Simulation summary

r²SCAN predicts that LaIrGa2 (P21/m, No. 11) has a volume per atom of 20.3 Å³/atom.